DFT results

We ran DFT-r2SCAN on vacant O site near the junction of SiO₂ with the (110) surface of Si (0.1 Å into the Si from interface 1, total charge 0, reaction: Si-Si + H2 → Si-H + H-Si) (remark: one path at one site in one model; not checked against measurements) and found that its energy barrier from the initial state to the transition state is 2.19 eV, its reverse barrier is 2.40 eV and its energy difference between final and initial states, E_f − E_i is -0.21 eV.

We ran DFT-r2SCAN on V_O near the interface of SiO₂ on Si₀.₅Ge₀.₅(001), Si₀.₅Ge₀.₅ lattice-matched in plane to Si (5.7 Å into the amorphous SiO2 from interface 1, total charge 0, reaction: Si-Si + H2 → Si-H + H-Si) (remark: one path at one site in one model; the reactants have a lower arrangement; not checked against measurements) and found that its energy barrier from the initial state to the transition state is 1.67 eV and its energy difference between final and initial states, E_f − E_i is -1.73 eV.

When an O vacancy near the interface of amorphous La2O3 on amorphous HfO2 (2.3 Å into the amorphous La2O3 from interface 1, total charge +1, reaction: H in the O vacancy → the vacancy + H on a nearby anion) is calculated with DFT-r2SCAN (remark: one path at one site in one model; not checked against measurements), the energy barrier from the initial state to the transition state is 2.07 eV, the reverse barrier is 0.11 eV and the energy difference between final and initial states, E_f − E_i is 1.96 eV.

We ran HISS on a silicon dangling bond backed by two Si and one Ge near the interface of SiO₂ on Si₀.₇₅Ge₀.₂₅(110) biaxially strained to Si (0.8 Å into the Si0.75Ge0.25 from interface 2, total charge +1, reaction: Si-H + H in a bond of the channel → bare Si + H2) (remark: one path at one site in one model; an end point may not be fully relaxed; more than one step, with one saddle converged; the reactants have a lower arrangement; the same calculation in HSE06 missed its lab check) and found that its energy barrier from the initial state to the transition state is 0.76 eV.

When an N vacancy near the SiO₂/Al₀.₂₅Ga₀.₇₅N interface, polar faces of Al₀.₂₅Ga₀.₇₅N (0.7 Å into the Al0.25Ga0.75N from interface 2, the N face, (000-1), of Al0.25Ga0.75N against SiO2, total charge +2, reaction: H in the N vacancy → the vacancy + H on a nearby anion) is calculated with DFT-HSE06 (remark: one path at one site in one model; may include a change elsewhere in the stack; not checked against measurements), the energy barrier from the initial state to the transition state is 1.53 eV.

We ran DFT-r2SCAN on an N vacancy near the Si₃N₄/Al₀.₂₅Ga₀.₇₅N interface, polar faces of Al₀.₂₅Ga₀.₇₅N (5.8 Å into the Al0.25Ga0.75N from interface 2, the N face, (000-1), of Al0.25Ga0.75N against Si3N4, total charge +2, reaction: H in the N vacancy → the vacancy + H on a nearby anion) (remark: one path at one site in one model; not checked against measurements) and found that its energy barrier from the initial state to the transition state is 2.16 eV.

We ran HISS on near-interface Ge dangling bond (back bonds: 2 Ge, 1 O) in HfO₂ on Ge(001) (0.4 Å into the Ge from interface 2, the lower (001) face of Ge against HfO2, total charge 0, reaction: among the atoms of Ge-H + HF, a step that breaks Ge-H, O-Hf, Hf-O, O-H and Hf-F and forms Ge-F, Hf-O and H-H) (remark: one path at one site in one model; a more direct path may be much lower; an end point may not be fully relaxed; may include a change elsewhere in the stack; more than one step, with one saddle converged; the path dips below its start; not checked against measurements) and found that its energy barrier from the initial state to the transition state is 1.58 eV.

When a near-interface Ga dangling bond with three N back-bonds at SiO₂ on both polar faces of GaN (0.7 Å into the GaN from interface 1, the Ga face, (0001), of GaN against SiO2, total charge 0, reaction: Ga-H → bare Ga + H on a nearby anion) is calculated with DFT-HSE06 (remark: one path at one site in one model; more than one step, with one saddle converged; not checked against measurements), the energy barrier from the initial state to the transition state is 2.50 eV and the reverse barrier is 0.60 eV.